DFT results

Ni solute at the Σ7(321)[-111] STGB of fcc Rh, A = 0.81 nm² per solute; DFT-r2SCAN (remark: only its sign was checked against measurements; the host has moments that may be an artifact); Rice-Wang ΔW$_{sep}$ per solute, most favorable free-surface site on either side of the fracture (< 0 embrittling): -0.19 eV; change in work of separation per unit area (solute at its most stable site on either fracture surface): -0.04 J/m2
In substituting for Cu at the (112)[1-10] symmetric tilt grain boundary in θ-CuAl2, one solute atom per 0.83 nm²; DFT-PBEsol (remark: not checked against measurements; a lower, rearranged form isn't counted; the fracture surfaces are metastable); Rice-Wang ΔW$_{sep}$ per solute, most favorable free-surface site on either side of the fracture (< 0 embrittling): -1.57 eV
substitutional Co on Si sites at the (131) twin boundary of C54-TiSi$_{2}$, areal solute density 1/0.73 nm⁻², indices referred to a cell with a < b < c; DFT-r2SCAN (remark: not checked against measurements); solute-induced change in the work of separation per solute atom in the Rice-Wang model, solute staying where cleavage leaves it (negative = embrittling): 0.50 eV; solute-induced change in work of separation, without solute migration to a more stable surface site: 0.11 J/m2; free surface segregation energy E$_{seg}$ (bulk TiSi$_{2}$ substitutional reference, solute not moved from its as-cleaved site, exothermic negative): -0.72 eV
Mg segregant at the Ti-terminated Ir(111)/TiN(111) coincidence interface, interfacial solute density of one atom per 1.02 nm², 16:13 surface cells in coincidence at 13.9°, TiN side strained by 0.8% and 0.8%; RPBE (remark: the same calculation in r2SCAN missed its lab check; an idealized interface, with no sites tried inside the TiN; the conductor would break within itself first); Δ(2γ_int) per solute atom in the Rice-Wang model, solute on the TiN fracture surface (negative = embrittling): 0.57 eV
Ga at the Σ17 (410)[001] symmetric tilt grain boundary in fcc Cu, one solute atom per 0.79 nm²; DFT-r2SCAN (remark: only its sign was checked against measurements); Rice-Wang ΔW$_{sep}$ per solute, most favorable free-surface site on either side of the fracture (< 0 embrittling): -0.32 eV; change in work of separation per unit area (solute at its most stable site on either fracture surface): -0.06 J/m2
substitutional Mn on a Si site at the C54 TiSi$_{2}$(001)/N-terminated wurtzite AlN(000-1) coincidence interface, 1 solute per 0.79 nm², 4:9 surface-cell coincidence, twist 0.1°, AlN strain 2.5% and 1.9%, axes set so that a < b < c; DFT-PBEsol (remark: the same calculation in r2SCAN missed its lab check; an idealized interface, with no sites tried inside the AlN; the conductor would break within itself first; the fracture surfaces are metastable); Δ(2γ_int) per solute atom in the Rice-Wang model, solute on the TiSi$_{2}$ fracture surface (negative = embrittling): 0.34 eV
In at the coincidence interface of Ru(0001) with β-Si3N4(0001), one solute atom per 1.58 nm², matched at 25:3 surface cells, rotated by 30°, Si3N4 strained by 2.6% and 2.6%; DFT-PBEsol (remark: the same calculation in r2SCAN missed its lab check; an idealized interface, with no sites tried inside the Si3N4; the fracture surfaces are metastable; includes a transfer of charge that parted faces wouldn't have); Δ(2γ_int) per solute atom in the Rice-Wang model, solute on the Si$_{3}$N$_{4}$ fracture surface (negative = embrittling): 0.28 eV
Pd at the Cu(111)/bilayer graphene coincidence interface, 1 solute atom/0.66 nm², supercell matching 12:13 surface cells, rotation θ = 16.1°, ε(graphene) = -1.5%, -1.5%; rev-vdW-DF2 (remark: the same calculation in r2SCAN missed its lab check; an idealized interface, with no sites tried inside the graphene); Rice-Wang strengthening energy per solute atom (negative if embrittling) with the solute on the graphene fracture surface: 3.21 eV
Bi at the Σ9 (221)[1-10] symmetric tilt grain boundary in bcc Mo, one solute atom per 0.89 nm²; RPBE (remark: only its sign in r2SCAN was checked against measurements); Rice-Wang ΔW$_{sep}$ per solute, most favorable free-surface site on either side of the fracture (< 0 embrittling): -2.76 eV
P substituting for Cu at the coincidence interface of Al-terminated θ-CuAl2(001) with Ta-terminated WC-type TaN(0001), one solute atom per 1.08 nm², matched at 3:15 surface cells, rotated by 15°, TaN strained by 0.1% and -3.7%; DFT-r2SCAN (remark: this method missed its lab check; an idealized interface, with no sites tried inside the TaN; the fracture surfaces are metastable; a lower, rearranged form isn't counted; may depend strongly on the coverage; the host has moments that may be an artifact; the conductor would break within itself first); Δ(2γ_int) per solute atom in the Rice-Wang model, solute on the CuAl$_{2}$ fracture surface (negative = embrittling): -0.90 eV; W$_{sep}$(segregated) − W$_{sep}$(clean) per unit area, solute on the CuAl$_{2}$ fracture surface: -0.13 J/m2
interstitial B at the coincidence interface of tetragonal MoSi2(110) with bcc Ta(110), one impurity atom per 1.06 nm², near-coincidence match of 3:7 surface cells, in-plane rotation 24.7°, misfit accommodated by straining the tantalum 1.4% and -3.1%; DFT-PBEsol (remark: the same calculation in r2SCAN missed its lab check; an idealized interface, with no sites tried inside the Ta; the conductor would break within itself first); Δ(2γ_int) per solute atom in the Rice-Wang model, solute on the MoSi$_{2}$ fracture surface (negative = embrittling): 0.81 eV
Ti substituting for Al at the coincidence interface of NiAl(110) with Si-terminated 3C-SiC(111), one solute atom per 1.16 nm², matched at 10:14 surface cells, rotated by 10.9°, SiC strained by 1.4% and -0.6%; DFT-PBEsol (remark: the same calculation in r2SCAN missed its lab check; an idealized interface, with no sites tried inside the SiC); Δ(2γ_int) per solute atom in the Rice-Wang model, solute on the NiAl fracture surface (negative = embrittling): 0.22 eV
Sn impurity at the coincidence interface of (111)-oriented Cu and (110)-oriented Mo, one impurity atom per 1.11 nm², near-coincidence match of 10:8 surface cells, in-plane rotation 5.3°, misfit accommodated by straining the molybdenum 0.3% and -1.7%; DFT-r2SCAN (remark: this method missed its lab check; an idealized interface, with no sites tried inside the Mo; the conductor would break within itself first); solute-induced change in the work of separation per solute atom in the Rice-Wang model, solute on the Mo side after fracture (negative = embrittling): -1.22 eV; change in the Griffith work of interfacial separation due to the solute (solute on the Mo fracture surface): -0.18 J/m2
Al impurity at the coincidence interface of (110)-oriented Mo and (0001)-oriented Ti, one impurity atom per 1.05 nm², near-coincidence match of 15:14 surface cells, in-plane rotation 0.4°, misfit accommodated by straining the titanium 1.4% and -0.6%; DFT-PBEsol (remark: the same calculation in r2SCAN missed its lab check; an idealized interface, with no sites tried inside the Ti; the partner has distorted; a lower, rearranged form isn't counted; may depend strongly on the coverage); solute-induced change in the work of separation per solute atom in the Rice-Wang model, solute on the Ti side after fracture (negative = embrittling): 1.30 eV
Ti substituting for Cu at the coincidence interface of Al-terminated θ-CuAl$_{2}$(001) with TiN(001), interfacial solute density of one atom per 0.72 nm², 1:4 surface cells in coincidence at 0°, TiN side strained by 0.3% and 0.3%; DFT-r2SCAN (remark: this method missed its lab check; an idealized interface, with no sites tried inside the TiN; may depend strongly on the coverage); Δ(2γ_int) per solute atom in the Rice-Wang model, solute on the CuAl$_{2}$ fracture surface (negative = embrittling): 0.07 eV; W$_{sep}$(segregated) − W$_{sep}$(clean) per unit area, solute on the CuAl$_{2}$ fracture surface: 0.02 J/m2
Pt at the coincidence interface of Rh(111) with Al-terminated α-Al2O3(0001), one solute atom per 0.75 nm², matched at 3:1 surface cells, rotated by 30°, Al2O3 strained by -2.2% and -2.2%; DFT-PBEsol (remark: the same calculation in r2SCAN missed its lab check; an idealized interface, with no sites tried inside the Al2O3; the cell's two interfaces act on each other across the thin layer); solute-induced change in the work of separation per solute atom in the Rice-Wang model, solute on the Rh side after fracture (negative = embrittling): -0.37 eV